Calculated properties

formula  symmetry  case  method  remark  M_tot(with vacancy) − M_tot(pristine) [μ_B]
ordered Mg0.75Zn0.25S  P-43m  neutral vacant S site (Va_S)  DFT-r2SCAN  -  0.00
GaPO4  C2221  neutral Ga vacancy  DFT-r2SCAN  -  1
MgHfO3 (magnesium hafnate)  R-3  neutral vacant O site (Va_O)  DFT-r2SCAN  -  0.00
Sr3Ag2Sn3  Cmcm  neutral vacant Sn site (Va_Sn)  r2SCAN+rVV10  -  0.00
Dy2InTe  Cmcm  neutral Te vacancy  r2SCAN+rVV10  4f moments left out  0.00
AgCr(SO4)2  C2/m  neutral vacant O site (Va_O)  r2SCAN+rVV10  -  0.00
ThNb2O7  Cmcm  neutral vacant O site (Va_O)  DFT-r2SCAN  -  0.00
Na6MnTe4  P63mc  neutral Te vacancy  r2SCAN+rVV10  -  0.00
Sr2Cu2CoO2Se2  I4/mmm  neutral vacant Se site (Va_Se)  r2SCAN+rVV10  -  0.00
Sc3InS6  I4_1/amd  neutral vacant S site (Va_S)  DFT-r2SCAN  -  0.00
Pt2MnAl  I4/mmm  neutral vacant Mn site (Va_Mn)  DFT-r2SCAN  -  -4.29
CrVSe3  R-3  neutral vacant Se site (Va_Se)  r2SCAN+rVV10  -  0.92
Mn4Co3  I4/mmm  neutral vacant Co site (Va_Co)  DFT-r2SCAN  -  6.07
YInTe3  Ama2  neutral vacant Te site (Va_Te)  r2SCAN+rVV10  -  0.00
Zr2MoO6  P-1  neutral vacant Mo site (Va_Mo)  r2SCAN+U  -  -6
LaLuO2  R-3m  neutral vacant O site (Va_O)  DFT-r2SCAN  -  0.00
MgCrN2  R-3m  neutral vacant N site (Va_N)  r2SCAN+rVV10  -  3
Mg4HfTa7N12  P-31m  neutral vacant N site (Va_N)  DFT-r2SCAN  -  0.00
BiGa2Se4  P4/nnc  neutral Se vacancy  DFT-r2SCAN  -  0.00
BaCu4S4  P-3m1  neutral vacant Cu site (Va_Cu)  DFT-r2SCAN  -  0.00
LiHg2AlTe4  Pmn2_1  neutral vacant Hg site (Va_Hg)  r2SCAN+rVV10  -  0.00
CaNbO3  Pnma  neutral vacant O site (Va_O)  DFT-r2SCAN  -  2.16
RbPd3O6  C2/m  neutral O vacancy  DFT-r2SCAN  -  0.00
La2IrO6  P2_12_12_1  neutral vacant O site (Va_O)  DFT-r2SCAN  -  2
nine-layer rhombohedral barium ruthenium trioxide  -  neutral vacant O site (Va_O)  DFT-r2SCAN  -  0.08
ZnInAsSe  Pca2_1  neutral vacant Se site (Va_Se)  DFT-r2SCAN  -  0.00
K2Pb2Ge2O7  P-3  neutral vacant O site (Va_O)  DFT-r2SCAN  -  0.00
Ag2ZnSiTe4  I-4  neutral vacant Te site (Va_Te)  r2SCAN+rVV10  -  0.00
perovskite barium zirconium trisulfide  -  neutral vacant S site (Va_S)  r2SCAN+rVV10  -  0.00
BiPd2O4  P-1  neutral vacant O site (Va_O)  DFT-r2SCAN  -  0.00
Rb2TaNiSe4  C2/c  neutral vacant Ta site (Va_Ta)  r2SCAN+rVV10  -  -1
BaNd2S4  Pnma  neutral vacant S site (Va_S)  r2SCAN+rVV10  4f moments left out  0.87